bare W(110), reaction AlMe3 → C3H8Al* + H* (by C-H scission; AlMe3 = trimethylaluminium) at a full inhibitor layer of bis(dimethylamino)dimethylsilane (bound by SiMe2(NMe2)2 → SiC4H12N* + C2H6N*; 1.3 per nm²), 1.48 nm² cell, gas at 10 Pa | transition-state theory on r2SCAN+rVV10 (remark: not checked against measurements; a higher saddle may lie on the way; from a constrained structure, not a true saddle; the top may be a constrained point on the way into the layer; with estimated vibrations) | lg(A/s⁻¹) for the forward reaction of the adsorbed reactant, T = 250 °C 12.1 | decadic logarithm of the rate coefficient in s⁻¹ for reaction out of the adsorbed state at 250 °C 5.4
bare Mo(110), reaction Mo(NtBu)2(NMe2)2 → Mo(NtBu)2(NMe2)* + NMe2* (Mo(NtBu)2(NMe2)2 = bis(tert-butylimido)bis(dimethylamido)molybdenum) at a full inhibitor layer of ethanol (bound by EtOH → C2H5O* + ½ H2; 5.9 per nm²), 1.54 nm² cell, gas at 10 Pa | transition-state theory on r2SCAN+rVV10 (remark: not checked against measurements; an unconfirmed saddle; its electronic state is in doubt; the inhibitors move aside, over an unknown barrier; with estimated vibrations) | lg(A/s⁻¹) for the forward reaction of the adsorbed reactant, T = 250 °C 8.5 | decadic logarithm of the rate coefficient in s⁻¹ for reaction out of the adsorbed state at 250 °C -19.0
methylated amorphous SiO2 (a model of SiOCH), with 2.8 Si-CH3 and 1.4 OH per nm², reaction O-H* + Si3H8 → O-SiH2(SiH3)* + SiH4, 1.45 nm² cell, gas at 10 Pa | transition-state theory on r2SCAN+rVV10 (remark: this method missed its lab check on sticking probabilities; one patch of a glass that a learned potential made; the slab may have a lower form; with estimated vibrations) | lg(A/s⁻¹) for the forward reaction of the adsorbed reactant, T = 250 °C 12.0 | decadic logarithm of the rate coefficient in s⁻¹ for reaction out of the adsorbed state at 250 °C -4.0
a-Si₃N₄ surface bearing 4.3 NH₂ groups and 4.3 NH groups per nm², reaction RuO4 → RuO4* (in which the surface's Si-N bond parts) at a full inhibitor layer of butylamine (bound by BuNH2 → C4H11N*; 1.7 per nm²), less one molecule per cell,, lateral cell area 1.16 nm², under 10 Pa of gas | transition-state theory on r2SCAN+rVV10 (remark: not checked against measurements; a lower path may exist; from a constrained structure, not a true saddle; its edge-sharing tetrahedra may be unusually reactive; one patch of a glass that a learned potential made; the adsorbed precursor is ionized, so this holds only at about one per cell; the slab has a lower form; with estimated vibrations) | lg(A/s⁻¹) for the forward reaction of the adsorbed reactant, T = 250 °C 12.3 | decadic logarithm of the rate coefficient in s⁻¹ for reaction out of the adsorbed state at 250 °C -12.1
bare Cu(111), reaction SiMe3(NHSiMe3) → hmds* + H* (by N-H scission; SiMe3(NHSiMe3) = hexamethyldisilazane), 0.88 nm² cell, gas at 10 Pa | transition-state theory on r2SCAN+rVV10 (remark: this method missed its lab check on sticking probabilities; crowded by its periodic images; with estimated vibrations) | lg(A/s⁻¹) for the forward reaction of the adsorbed reactant, T = 250 °C 11.5 | decadic logarithm of the rate coefficient in s⁻¹ for reaction out of the adsorbed state at 250 °C -3.7
a-Al₂O₃ slab with 7.2 surface OH per nm², reaction O-H* + MoO2Cl2 → O-MoO2Cl* + HCl at a full inhibitor layer of 1,2-ethanedithiol (bound by ethanedithiol + OH* → C2H5S2* + H2O; 2.7 per nm²), less one molecule per cell,, lateral cell area 1.11 nm², under 10 Pa of gas | transition-state theory on r2SCAN+rVV10 (remark: not checked against measurements; one patch of a glass that a learned potential made; the slab has a lower form; with estimated vibrations) | lg(A/s⁻¹) for the forward reaction of the adsorbed reactant, T = 400 °C 13.2 | decadic logarithm of the rate coefficient in s⁻¹ for reaction out of the adsorbed state at 400 °C 5.2
a-HfO₂ slab with 6.7 surface OH per nm², reaction O-[C5H13O2Si]* + Hf(OtBu)4 → O-Hf(OtBu)3* + [C5H13O2Si]OtBu* (Hf(OtBu)4 = tetrakis(tert-butoxo)hafnium) at a full inhibitor layer of trimethoxy(propyl)silane (bound by Si(nPr)(OMe)3 + H* → SiC5H13O2* + CH4O; 2.5 per nm²), less one molecule per cell,, lateral cell area 1.19 nm², under 10 Pa of gas | transition-state theory on r2SCAN+rVV10 (remark: not checked against measurements; an unconfirmed saddle; crowded by its periodic images; one patch of a glass that a learned potential made; with estimated vibrations) | lg(A/s⁻¹) for the forward reaction of the adsorbed reactant, T = 250 °C 8.8 | decadic logarithm of the rate coefficient in s⁻¹ for reaction out of the adsorbed state at 250 °C -7.5
Ru(0001) + (2×2)-O_hcp at θ = 1/4, reaction aniline → C6H7N* (in which its C bonds to the surface's O), lateral cell area 1.01 nm², under 10 Pa of gas | transition-state theory on r2SCAN+rVV10 (remark: this method missed its lab check on sticking probabilities; with estimated vibrations) | lg(A/s⁻¹) for the forward reaction of the adsorbed reactant, T = 250 °C 11.9 | decadic logarithm of the rate coefficient in s⁻¹ for reaction out of the adsorbed state at 250 °C 1.4